Calculated properties

| Compound | Space group | System | Method | Result |
|---|---|---|---|---|
| Al4InP2As3 | I-4m2, no. 119 | neutral Al-on-As antisite (Al(As)) (next to 4 Al), simulation box of 30 atoms | r2SCAN | theoretical widest gap near the Fermi level 0.382 eV; theoretical gap between filled and empty levels 0.079 eV |
| Cu3AsSSe3 | Cm, no. 8 | Bi substitutional on As (Bi(As)), 1 out of 4 | PBEsol | substitution energy -0.05 eV |